Computed values

With LDA, we obtain for a (100)-oriented surface of ordered Mg0.5Hg0.5Se (Pna21) (thickness t = 14.8 Å) a CBM depth below vacuum of 4.88 eV.
With HSE12s, we obtain for an atomically thin sheet of TlCuSe (P4/nmm) (number of layers: 2) a calculated minimum direct band gap of 1.437 eV.
With r2SCAN+D3(BJ), we obtain for a neutral Al-site vacancy (site 2 of 2) in Al4ZrTiO10 (Amm2) (48-atom host supercell) a M_tot per cell of 3 μB and a largest atomic spin magnetic moment of 0.713 μB.
Calculations on a (100)-oriented surface of HfVGe (P4/nmm) (thickness t = 14.6 Å) with PBEsol yield an electronic density of states near the Fermi level (within about 0.2 eV) of 0.673 states/eV per atom.
Calculations on a neutral Zn-site vacancy (site 1 of 4) in Mg3Zn4S2Se5 (R3m) (42-atom host supercell) with HSE12s (remark: doubtful: the moment doesn't fit the electron count, so bands are partly filled on this k-mesh) yield a calculated width of the largest electronic gap close to E_F of 2.259 eV, a calculated E_gap (HOMO-LUMO) of 0.000 eV, a M_tot per cell of 1 μB and a largest atomic spin magnetic moment of 0.423 μB.
With rev-vdW-DF2, we obtain for V2SeS3H2 (Pm) (remark: doubtful) an electron effective mass of 0.90 m0.
With r2SCAN, we obtain for a (110)-oriented slab of Pd8In (parent-cubic {100} orientation, thickness of about 12 Å, with replacement of the outermost palladium by platinum) (remark: doubtful) an electronic density of states near the Fermi level (within about 0.2 eV) of 1.237 states/eV per atom.
Calculations on a Sc substitutional on In in indium(II) telluride-II (1 in every 16 substituted) with PET-OMAD-S (machine-learned potential) yield an energy of substitution of -1.91 eV.